According to ωB97M-V/SMD//B3LYP-D4 with no outer waters, aqueous [CeF3(OH)(H2O)2]⁻ (roughly octahedral, doublet) has an IAO charge on Ce of 1.43 e, an average IAO charge per F ligand of -0.62 e, an average IAO charge per water ligand of 0.00 e, an IAO fragment charge of the hydroxido ligand of -0.56 e, an IAO charge on the most positive H of 0.408 e and an integrated spin density on Ce of 1.01.

At the r2SCAN+rVV10 on rescaled rev-vdW-DF2 geometries level, inward F diffusion at Rh(100) (most weakly bound F adatom at a coverage of 10.4 atoms/nm² (6 per cell), the rest remaining adsorbed, from its most stable surface site to its most stable subsurface site within 2.15 Å of the surface) (remark: not checked against measurements; the saddle leads to a state with another adatom moved) shows an overall activation energy (no ZPE) of 2.54 eV.

At the PBEsol ΔSCF on HSE06 geometries level, an O atom (bonded to 1 Ga at 1.90 Å, 1 Zn at 1.97 Å and 2 In at 2.15 to 2.25 Å; 3.2 Å from the defect's centre; 7.0 Å into the amorphous InGaZnO4 from the other interface) at an O vacancy with added 2 H (charge +2; 6.8 Å into the amorphous InGaZnO4 from the interface) in a stack of amorphous Al2O3 on amorphous InGaZnO4 (remark: atoms' shifts narrowly missed their lab check; one small model of the interface; includes a wider rearrangement of the stack; atoms move off their sites) shows an O 1s core-level shift relative to the same atom in the defect-free structure of 0.58 eV, an initial-state part of the defect-induced O 1s BE shift (same atom, with vs. without the defect) of 0.47 eV and a core-hole screening contribution to the O 1s shift with respect to the same atom in the absence of the defect of 0.11 eV.

According to harmonic transition-state theory on r2SCAN+rVV10//rev-vdW-DF2, the dissociation of adsorbed SiH₃F into adsorbed SiH₂F and H on Ni/Si-terminated NiSi(010) (b < a < c setting) (remark: the same calculation in rev-vdW-DF2 missed its lab check on barriers; a bond is so stretched that an adsorbate may be little more than its pieces; the barrier may be too low, as DFT didn't follow the whole path) has a log₁₀(k_−1/s⁻¹), reverse step, per site with θ = 1 for each reacting adsorbate, T = 300 °C of 4.1.